## gaseous TeO⁻, doublet, anion of: tellurium monoxide
ωB97X-D3(BJ) results
energy of zero-point vibrations: 0.045 eV
harmonic wave number ν̃_harm: 726 cm^-1

## gaseous SiMeBr⁻, doublet, anion of: bromo(methyl)silicon
ωB97X-D3(BJ) results
energy of zero-point vibrations: 0.994 eV
ω_min (harmonic): 176 cm^-1
maximum harmonic wavenumber ν̃_max: 3088 cm^-1

## gaseous MeOCH2CH2OMe⁺, doublet, cation of: 1,2-dimethoxyethane
ωB97X-D3(BJ) results
energy of zero-point vibrations: 3.841 eV

## gaseous TaCl4(OAc), name: (acetato)tetrachlorotantalum
ωB97X-D3(BJ) results
energy of zero-point vibrations: 1.564 eV

## gaseous CClBr3, name: tribromochloromethane
ωB97X-D3(BJ) results
energy of zero-point vibrations: 0.224 eV
ω_min (harmonic): 146 cm^-1
maximum harmonic wavenumber ν̃_max: 810 cm^-1

## gaseous InBr2⁺, singlet, cation of: indium dibromide
ωB97X-D3(BJ) results
energy of zero-point vibrations: 0.048 eV

## gaseous Ta(CF3)F4⁺, doublet, cation of: tetrafluoro(trifluoromethyl)tantalum
ωB97X-D3(BJ) results
energy of zero-point vibrations: 0.614 eV

## gaseous AlH2(OiPr), name: dihydrido(isopropoxo)aluminium
ωB97X-D3(BJ) results
energy of zero-point vibrations: 3.060 eV

## gaseous Se(OMe), name: methoxoselenium
ωB97X-D3(BJ) results
energy of zero-point vibrations: 1.140 eV
ω_min (harmonic): 112 cm^-1
maximum harmonic wavenumber ν̃_max: 3157 cm^-1

## gaseous Si(GeH3)(OMe)3⁺, doublet, cation of: (germyl)trimethoxysilane
ωB97X-D3(BJ) results
energy of zero-point vibrations: 4.154 eV

## gaseous TiF4(py)⁺, doublet, in loosely held pieces, cation of: tetrafluoro(pyridine)titanium
ωB97X-D3(BJ) results
energy of zero-point vibrations: 2.669 eV

## gaseous CH2NMe2⁻, singlet, anion of: dimethylaminomethyl radical
ωB97X-D3(BJ) results
remark: the ion is at best metastable
energy of zero-point vibrations: 2.853 eV

## gaseous Zr(CF3)Cl3⁻, doublet, anion of: trichloro(trifluoromethyl)zirconium
ωB97X-D3(BJ) results
energy of zero-point vibrations: 0.419 eV
ω_min (harmonic): 40 cm^-1
maximum harmonic wavenumber ν̃_max: 1155 cm^-1

## gaseous In(SiMe3)Cl2, name: dichloro(trimethylsilyl)indium
ωB97X-D3(BJ) results
energy of zero-point vibrations: 3.115 eV

## gaseous InCl(NH2)2⁻, doublet, anion of: diamidochloroindium
ωB97X-D3(BJ) results
energy of zero-point vibrations: 1.348 eV
ω_min (harmonic): 88 cm^-1
maximum harmonic wavenumber ν̃_max: 3591 cm^-1

## gaseous PtI3⁺, triplet, rearranged, cation of: platinum triiodide
ωB97X-D3(BJ) results
remark: a ground state's spin is unsure
energy of zero-point vibrations: 0.051 eV

## gaseous Rh(C2H4), name: (ethylene)rhodium
ωB97X-D3(BJ) results
energy of zero-point vibrations: 1.438 eV
ω_min (harmonic): 419 cm^-1
maximum harmonic wavenumber ν̃_max: 3199 cm^-1

## gaseous HNMe2⁺, doublet, cation of: dimethylamine
ωB97X-D3(BJ) results
energy of zero-point vibrations: 2.470 eV

## gaseous Ti(NEtMe)3, name: tris(ethylmethylamido)titanium
ωB97X-D3(BJ) results
energy of zero-point vibrations: 9.025 eV

## gaseous MoCl3(OiPr), name: trichloro(isopropoxo)molybdenum
ωB97X-D3(BJ) results
energy of zero-point vibrations: 2.798 eV

## gaseous GeMe3Cl⁻, doublet, in loosely held pieces, anion of: chlorotrimethylgermane
ωB97X-D3(BJ) results
remark: the ion is at best metastable
energy of zero-point vibrations: 2.992 eV

## gaseous Te(iPr)⁺, triplet, cation of: isopropyltellurium
ωB97X-D3(BJ) results
energy of zero-point vibrations: 2.546 eV

## gaseous PHF, name: fluorohydridophosphorus
ωB97X-D3(BJ) results
energy of zero-point vibrations: 0.261 eV

## gaseous Nb(OEt)⁻, quartet, anion of: ethoxoniobium
ωB97X-D3(BJ) results
energy of zero-point vibrations: 1.882 eV

## gaseous SnS2⁻, doublet, anion of: tin disulfide
ωB97X-D3(BJ) results
energy of zero-point vibrations: 0.060 eV

## gaseous SiH(NHtBu)2⁺, singlet, cation of: bis(tert-butylamido)hydridosilicon
ωB97X-D3(BJ) results
energy of zero-point vibrations: 7.894 eV

## gaseous GaCpMe2, name: (cyclopentadienyl)dimethylgallium
ωB97X-D3(BJ) results
energy of zero-point vibrations: 4.243 eV

## gaseous OsS2⁻, doublet, anion of: osmium disulfide
ωB97X-D3(BJ) results
energy of zero-point vibrations: 0.071 eV

## gaseous Al2Me6⁻, doublet, rearranged, anion of: trimethylaluminium dimer
ωB97X-D3(BJ) results
energy of zero-point vibrations: 5.772 eV

## gaseous CHBr3⁻, doublet, anion of: tribromomethane
ωB97X-D3(BJ) results
energy of zero-point vibrations: 0.427 eV
ω_min (harmonic): 38 cm^-1
maximum harmonic wavenumber ν̃_max: 3242 cm^-1

## gaseous SF4, name: sulfur tetrafluoride
ωB97X-D3(BJ) results
energy of zero-point vibrations: 0.324 eV
ω_min (harmonic): 226 cm^-1
maximum harmonic wavenumber ν̃_max: 910 cm^-1

## gaseous CrO2⁻, quartet, anion of: chromium dioxide
ωB97X-D3(BJ) results
energy of zero-point vibrations: 0.130 eV